[LDA + Kubo-Greenwood on PBEsol geometries] amorphous phase of Mo45Si30N25, rapidly cooled from the melt, vibrations excluded (remark: the same calculation in r2SCAN missed its lab check on glasses; quenched so fast that a real film may be bonded otherwise; a learned potential made the glass): residual resistivity = 228 μΩ cm
[optB88-vdW//rev-vdW-DF2] atomic H on Al–Sc-terminated Al3Sc(111) in the presence of 10.3 preadsorbed H per nm², periodic surface cell of 2.03 square nanometres (remark: the same calculation in rev-vdW-DF2 missed its lab check on clean surfaces; the clean surface's cell may differ in width): change in adsorption energy from the clean surface (positive if weaker) = 0.32 eV
[r2SCAN on HSE06 geometries] zinc-blende Si0.5Ge0.5 (F-43m), Mn_i, an ordered alloy, charge +1, spin 2, about C3v symmetry, nucleus: Si with 1 Mn at 2.40 Å and 4 Ge at 2.40 to 2.47 Å, 2.4 Å from the atom with the most spin (remark: the isotropic part lacks core polarization): isotropic ²⁹Si hyperfine coupling a = 14.4 MHz, axial ²⁹Si hyperfine coupling b (A∥ = a + 2b) = 1.53 MHz
[PBEsol ΔSCF on r2SCAN+rVV10 geometries] bare (110)-oriented tantalum surface, C atom (bonded to H and 2 C, and to 2 Ta of the surface; C-C 1.45 to 1.50 Å, C-surface Ta 2.35 to 2.42 Å) of intact adsorbed pyridine, at a coverage of 0.81/nm² (remark: its lab check passed, but had no case like this): core-level C 1s binding energy (from the Fermi level, calibrated to one measured line) = 284.67 eV
[rev-vdW-DF2] SiO2(101) (α-cristobalite, 4.9 single silanols/nm²), band of the O-H stretch of OH bonded to Si (2 modes per cell) at the reacting site after the step Ga-O-H* + HfCl4 → Ga-O-HfCl3* + HCl (earlier: GaMe3 binds at O-H and loses Me as CH4, then H2O replaces the grafted group's Me with OH, releasing CH4 (twice)), slab model with a cell area of 1.6 nm² (remark: not checked against measurements; the product may have lower forms): infrared intensity (per cell, field normal to the surface) = 30 km/mol
[HSE06 on r2SCAN+rVV10 geometries] t-ZrO2 (P42/nmc), polar-phase (101) in-plane lattice, ε_∥ = +3%, this phase in its lowest-energy epitaxial orientation (remark: not checked against measurements; the tetragonal cell is distorted, and is tetragonal only on average): calculated band gap = 5.72 eV
[r2SCAN meta-GGA] amorphous In-Zn oxide (In:Zn = 1:3), Zn atom (bonded to 4 O; 2.64 Å from the defect) at an O vacancy holding one H (charge -1; as H on metal; the missing O was bonded to 2 In and 1 Zn; nearest metals Zn at 1.9 Å, In at 2.1 Å, In at 2.2 Å, Zn at 2.6 Å and Zn at 2.9 Å) (remark: such values missed their lab check; a learned potential made the glass; it may ionize in a larger cell; metals trap two of the electrons, and in HSE06 such forms are almost never as stable as charge +1): quadrupole coupling C_Q of ⁶⁷Zn = 18.2 MHz, field-gradient asymmetry η = 0.81
[r2SCAN ΔSCF] amorphous In-Zn mixed oxide with a molar In-to-Zn ratio of 1:1, O atom (neighbours Zn at 2.10 Å (which has 4 O), In at 2.19 Å (5 O), Zn at 2.21 Å (5 O), In at 2.30 Å (6 O); 2.35 Å from the defect) at an O vacancy (charge +2; the missing O was bonded to 2 In and 2 Zn; nearest metals Zn at 2.1 Å, In at 2.3 Å, Zn at 2.5 Å, In at 3.0 Å and In at 3.6 Å) (remark: not checked against measurements; a learned potential made the glass; includes a lasting rearrangement of the glass; without the cell's charged background, about 0.2 eV higher per unit of positive charge): core-level O 1s binding-energy shift (relative to its element's mean in the defect-free film) = 0.19 eV